First-principles data

formula & case & theory & remark & result \\
\hline
B interstitial at the coincidence-site-lattice interface between Al$_3$Sc(111) and O-terminated α-SiO$_2$(0001) (quartz) & energetically preferred site, 0.87 nm² of interface per solute atom, 3:4 surface cells matched at 30°, mismatch strain of 1.7% and 1.7% taken up by SiO$_2$ & r²SCAN & an idealized interface, with no sites tried inside the SiO2; the partner has distorted; a lower structure may exist & solute-to-nearest-Al distance for the B solute 2.16 Å; solute-to-nearest-Sc distance for the B solute 2.72 Å; Bader charge of the B solute -3.45 e; V$_{Vor}$(B solute) 12.7 Å³ \\
a-GaZnO (Ga:Zn = 1:1) & O atom (bonded to 1 Ga and 2 Zn; 4.00 Å from the defect) at interstitial H (charge -1; as a hydroxyl; nearest metals Zn at 2.4 Å, Zn at 2.4 Å, Zn at 2.5 Å, Zn at 2.6 Å and Ga at 2.7 Å) & r²SCAN & not checked against measurements; a learned potential made the glass; metals trap two of the electrons; includes a lasting rearrangement of the glass; without the cell's charged background, about 0.2 eV higher per unit of positive charge; with the core hole its sign may differ & initial-state oxygen 1s core-electron binding energy minus its mean value in the film without defects -0.76 eV; initial-state O 1s core-level binding energy shift relative to the same atom in the defect-free structure -0.02 eV \\
(0001) surface of β-Si$_3$N$_4$ with NH$_2$ and NH coverages of 6.0 and 6.0 nm⁻² & N atom (in a molecule with no bond to the surface; bonded to 2 C and Sn; accepting an H bond from N; one of 4 alike) of intact adsorbed Sn(NMe2)4, adsorbate coverage of 0.67 per nm² & PBEsol ΔSCF on r2SCAN+rVV10 geometries & its lab check passed, but had no case like this & N 1s core ionization energy (relative to the vacuum level of the surface with no adsorbate, calibrated using one experimental peak) 403.08 eV; N 1s binding energy shift relative to the substrate peak 2.53 eV \\
amorphous In-Ga oxide (In:Ga = 1:2) & Ga atom (bonded to 5 O; 3.36 Å from the defect) at an O vacancy (charge 0; the missing O was bonded to 1 In and 2 Ga; nearest metals Ga at 1.6 Å, In at 1.7 Å, Ga at 1.9 Å, Ga at 3.0 Å and Ga at 3.4 Å) & r²SCAN & such values missed their lab check; a learned potential made the glass & nuclear quadrupole coupling constant C_Q of ⁷¹Ga 11.7 MHz; asymmetry η$_Q$ of the quadrupole coupling tensor 0.59 \\